DFT results

crystal & space group & case & method & remark & ⟨v_F⟩ [×10⁵ m/s] \\
\hline
Li-Pb compound Li7Pb2 & P-3m1, #164 & r2SCAN-relaxed structure & HSE06 & - & 7.61 \\
LiCu2Si (lithium copper silicide) & Fm-3m, #225 & r2SCAN-relaxed structure & r2SCAN & - & 11.2 \\
ZrCuSiAs & P4/nmm, #129 & r2SCAN-relaxed structure & HSE06 & - & 8.16 \\
CaRhSn2 & Cmcm & r2SCAN structure, axes a < c < b & r²SCAN + spin-orbit coupling & - & 6.66 \\
IrPdB (iridium palladium boride) & Fdd2, #43 & r2SCAN-relaxed structure, c < a < b & r2SCAN & - & 3.82 \\
CaC2-type LaC2 & - & r2SCAN-relaxed structure & HSE06 & - & 10.1 \\
FeSi-type ReSi & - & r2SCAN-relaxed structure & LAK & - & 3.65 \\
Li-Au-Sn compound Li2AuSn2 & I4_1/amd, #141 & r2SCAN-relaxed structure & r²SCAN + spin-orbit coupling & - & 8.26 \\
BaPd2P4 (barium palladium phosphide) & I4/mmm, #139 & r2SCAN-relaxed structure & LAK & - & 5.08 \\
orthorhombic TaNi3 & - & geometry optimized at the r²SCAN level, axis convention a < c < b & r²SCAN + spin-orbit coupling & - & 3.41 \\
Sc-Ni compound ScNi & Pm-3m, #221 & r2SCAN-relaxed structure & LAK & - & 6.37 \\
NaSnS2 (sodium tin sulfide) & R-3m, #166 & r2SCAN-relaxed structure & LAK & the lattice has imaginary phonons at 295 K in one or more functionals & 3.80 \\
chalcopyrite TlCuSe2 & - & r2SCAN-relaxed structure & r2SCAN & its Fermi surface is small, so slight doping could change this greatly; it has a gap, or nearly one, in some functional, so may be no metal & 2.41 \\
cubic LaH2 & - & r2SCAN-relaxed structure & r²SCAN + spin-orbit coupling & - & 5.60 \\
LiAg2Ge & Fm-3m & r2SCAN structure & PBEsol & - & 10.2 \\
LaNiSi (lanthanum nickel silicide) & I4_1md, #109 & r2SCAN-relaxed structure & r²SCAN + spin-orbit coupling & - & 3.09 \\
CsCl-type MgTl & - & r2SCAN-relaxed structure & HSE06 & - & 16.4 \\
Lu-Pd-In compound Lu2Pd2In & P4/mbm, #127 & r2SCAN-relaxed structure & PBEsol & - & 5.33 \\
MgNiGe (magnesium nickel germanide) & Pnma, #62 & structure optimized with r2SCAN, axes chosen so that c > a > b & LAK & - & 6.04 \\
ScPtGe (scandium platinum germanide) & Pnma, #62 & structure optimized with r2SCAN, axes chosen so that c > a > b & PBEsol & - & 5.26 \\
ScNiC2 (scandium nickel carbide) & P4/nmm, #129 & r2SCAN-relaxed structure & PBEsol & - & 3.97 \\
Y-Au compound YAu2 & I4/mmm, #139 & r2SCAN-relaxed structure & LAK & - & 7.76 \\
YPd2Ge (yttrium palladium germanide) & Pnma, #62 & r2SCAN-relaxed structure, c < b < a & LAK & - & 3.62 \\
TaPtTe5 & Cmcm & r2SCAN structure, axes a < b < c & LAK & without dispersion, so weakly bound layers or chains may lie too far apart & 7.94 \\